{"formula": "polar o-phase (Pca21) ZrO₂ (101) film with 8 layers of metal ions and vacuum on both sides", "case": "polar c axis, in-plane lattice parameters relaxed, as-cut surface areas, clean surfaces, faces labeled by the as-cut polarization", "xc": "r²SCAN+rVV10", "remark": "not checked against measurements; the film left that phase as it relaxed, and what it became depends on the search; the k-mesh can miss a band edge", "ionization energy I at the face with positive polarization charge [eV]": 5.54, "ionisation energy I of the surface with negative bound charge [eV]": 6.60, "electron affinity (EA) on the face with positive polarisation charge [eV]": 2.42, "electron affinity (EA) on the face with negative polarisation charge [eV]": 3.48, "calculated band gap E_g (counting any surface states) [eV]": 3.12}
{"formula": "free-standing (-111) slab of monoclinic (P21/c) Hf₀.₅Zr₀.₅O₂ with 2 cation layers", "case": "Hf and Zr occupying alternate planes, relaxed in-plane cell vectors, as-cleaved areas used, adsorbate-free", "xc": "one-shot HSE06 on r²SCAN+rVV10 orbitals and geometries", "remark": "this method missed its lab check; the k-mesh can miss a band edge", "E_vac − E_VBM(bulk) on the side with the higher vacuum level [eV]": 7.97, "ionisation energy from the bulk band edge (face with the lower vacuum level) [eV]": 7.84}
{"formula": "slab model of the orthorhombic Pbcn HfO₂ (111) surface (free-standing, 5 cation layers)", "case": "4 adsorbed H₂O per face per 48 Å² surface unit cell, indices based on a 4.9 × 5.7 × 5.2 Å unit cell", "xc": "one-shot HSE06 on r²SCAN+rVV10 orbitals and geometries", "remark": "this method missed its lab check; some molecules are loosely bound and turn easily; sensitive to the arrangement of H; the k-mesh can miss a band edge", "E_vac − E_VBM(bulk) on the side with the higher vacuum level [eV]": 8.04, "ionisation energy from the bulk band edge (face with the lower vacuum level) [eV]": 7.62}
{"formula": "free-standing brookite TiO₂(100) slab with 3 cation layers", "case": "indexed with a = 9.2 Å, b = 5.4 Å, c = 5.1 Å, no adsorbates", "xc": "HSE06 on r²SCAN+rVV10 geometries", "remark": "this method missed its lab check; the k-mesh can miss a band edge", "E_vac − E_VBM(bulk) on the side with the higher vacuum level [eV]": 8.96, "ionisation energy from the bulk band edge (face with the lower vacuum level) [eV]": 8.78}